DFT results

Formula; Symmetry; System; Method; Remark; Result
rhombohedral LaAlO3; R-3c, No. 167; interstitial Ag diffusion, path: the lowest for long-range travel, charge +2; DFT-r2SCAN; "rough, as the host's stress is far from linear; the supercell may bias an open shell's anisotropy; depends on the cell's size; not checked against measurements"; "slope of the migration barrier with tensile biaxial strain in the (001) plane -122 meV/%; slope of the migration barrier with tensile strain under uniaxial stress along [100] (minimum over orientations) -88 meV/%; slope of the migration barrier with tensile strain under uniaxial stress along [100] (maximum over orientations) 55 meV/%"
ferroelectric orthorhombic HfO2; -; V_O-mediated S_O diffusion, path: the lowest for long-range travel along one line, charge 0; DFT-r2SCAN; "a rival form or path lies close; not checked against measurements"; "slope of the migration barrier with tensile biaxial strain in the (001) plane -100 meV/%; slope of the migration barrier with tensile strain under uniaxial stress along [100] -7 meV/%"
ZrSiO4; I41/amd; Fe migration by the interstitial mechanism, path: the lowest for long-range travel along one line, charge +3; DFT-r2SCAN; "the supercell may bias an open shell's anisotropy; not checked against measurements"; "slope of the migration barrier with tensile biaxial strain in the (001) plane -47 meV/%; slope of the migration barrier with tensile strain under uniaxial stress along [100] -22 meV/%"